Simulation summary

* Ni5Cu5Co2 (space group C2/m), +1.5% (001) biaxial strain, out-of-plane dimension fixed: r2SCAN (remark: doubtful: the average over energy may be far from the value at the Fermi level itself, and can even change the other way) density of states within about 0.4 eV of the Fermi level 0.860 states/eV per atom
* YCoNi3Sn6 (space group Cm), -3% biaxial strain in the (001) plane: TM density of states within about 0.4 eV of the Fermi level 0.544 states/eV per atom